DFT results

Compound; Space group; Case; measured; Method; Remark; Result
As1 Ge1 Mg1 N1; P3m1; -; -; DFT-PBEsol; -; "reciprocal of the direction-averaged inverse hole effective mass 0.184 mₑ; Voigt–Reuss–Hill shear modulus 34.08 GPa; E_VRH 88.12 GPa; stiffness matrix element C11 156.8 GPa; stiffness matrix element C12 47.07 GPa"
barium zirconium titanium oxide Ba2ZrTiO6; Amm2; +3% biaxial strain in the (001) plane; -; DFT-PBE; -; "reciprocal of the direction-averaged inverse hole effective mass 1.316 mₑ; E_strained − E_unstrained 21.92 meV atom⁻¹; mean in-plane stress σ∥ (positive = tensile) 7.554 GPa"
Cl4 Cr3 In1 O4; -; isolated sheet, +0.75% biaxial strain in its plane; -; DFT-PBEsol; -; "reciprocal of the direction-averaged inverse hole effective mass 0.846 mₑ; max. atomic spin moment ms 2.860 μB; E_strained − E_unstrained 1.017 meV atom⁻¹; avg. in-plane σ2D (tension > 0) 1.167 N/m"
gallium aluminum oxide Ga3AlO6; Cm; +1.6% biaxial strain in the (001) plane; -; DFT-PBEsol; doubtful; reciprocal of the direction-averaged inverse hole effective mass 1.619 mₑ
Ga4TeSe3; P2/m; -; -; PBE+D3(BJ); -; reciprocal of the direction-averaged inverse hole effective mass 0.183 mₑ
Ge2 S1 Se1; P2_1/m; -2.4% uniaxial strain along [100], other dimensions held; -; PW91; -; reciprocal of the direction-averaged inverse hole effective mass 0.507 mₑ
cubic AlBiO3; -; at 2.5 GPa; -; r²SCAN+SOC; doubtful; reciprocal of the direction-averaged inverse hole effective mass 1.203 mₑ
Ba2BiTaO6; Pmm2; on the lattice of Pb2BiTaO6; -; rev-vdW-DF2; doubtful; reciprocal of the direction-averaged inverse hole effective mass 1.157 mₑ
CaMnC2O6; R-3; -; -; DFT (r2SCAN); doubtful; reciprocal of the direction-averaged inverse hole effective mass 3.928 mₑ
Au8 O3 S1; P-42m; -1.6% biaxial strain in the (001) plane; -; PW91; -; reciprocal of the direction-averaged inverse hole effective mass 0.264 mₑ
Ga4 N1 P1 Sb2; I-4; -; -; DFT (LDA); doubtful; reciprocal of the direction-averaged inverse hole effective mass 0.959 mₑ
Li1 P1 Te4 Zn1; I-4; -; -; BLYP; -; reciprocal of the direction-averaged inverse hole effective mass 0.499 mₑ
Ge1 In2 O7 Si1; Cm; on the lattice of Y2SiGeO7; -; mBJ; doubtful; reciprocal of the direction-averaged inverse hole effective mass 3.699 mₑ
Al1 As3 Ga4 P2; R3m; -0.5% biaxial strain in the (0001) plane; -; DFT (LDA); -; "reciprocal of the direction-averaged inverse hole effective mass 0.159 mₑ; E_strained − E_unstrained 0.661 meV atom⁻¹; mean in-plane stress σ∥ (positive = tensile) -0.920 GPa"
scandium indium nitride Sc4InN5; Immm; +1.6% biaxial strain in the (010) plane, other dimensions held; -; DFT-PBE; -; "reciprocal of the direction-averaged inverse hole effective mass 0.434 mₑ; E_strained − E_unstrained 7.721 meV atom⁻¹; mean in-plane stress σ∥ (positive = tensile) 6.516 GPa"
copper manganese oxide CuMnO2; P-1; +4.5% biaxial strain in the (001) plane, other dimensions held; -; DFT-PBEsol; doubtful; reciprocal of the direction-averaged inverse hole effective mass 3.722 mₑ
Cd5SeTe4; R3m; -3.6% biaxial strain in the (0001) plane; -; DFT-PBEsol; doubtful: the gap is so narrow that the bands may be inverted; reciprocal of the direction-averaged inverse hole effective mass 0.096 mₑ
titanium(IV) oxide(B); -; -; TiO2 (anatase, I41/amd): hole mass = 0.8 m_e (298 K); DFT-PBE; -; reciprocal of the direction-averaged inverse hole effective mass 3.708 mₑ
LiCuS; P-42m; -; -; DFT-PBE; -; "reciprocal of the direction-averaged inverse hole effective mass 0.376 mₑ; Voigt–Reuss–Hill shear modulus 33.73 GPa; E_VRH 86.40 GPa; highest Γ-point phonon frequency of the simulation cell 432.2 1/cm; energy per atom referenced to the F-43m atomic arrangement 17.75 meV atom⁻¹"
Al2 Ga1 In1 O8 Zn2; Pm; -; -; PBEsol+D3; doubtful; reciprocal of the direction-averaged inverse hole effective mass 1.696 mₑ
Au1 I2 K5 O2; Pbam; at 1 GPa; -; DFT-PBEsol; doubtful: the result may have an error that comes from the set-up or the analysis; reciprocal of the direction-averaged inverse hole effective mass 6.192 mₑ
Li2BaSrCl6; P4/mmm; -; -; DFT-PBEsol; doubtful; reciprocal of the direction-averaged inverse hole effective mass 0.937 mₑ
Sb1 Sc1 Se1 Te2; -; isolated sheet, +1% biaxial strain in its plane; -; DFT (r2SCAN); -; "reciprocal of the direction-averaged inverse hole effective mass 0.254 mₑ; E_strained − E_unstrained 1.641 meV atom⁻¹; avg. in-plane σ2D (tension > 0) 0.868 N/m"
cubic barium zirconium oxide; Pm-3m; -; -; GLLB-SC; doubtful; reciprocal of the direction-averaged inverse hole effective mass 1.536 mₑ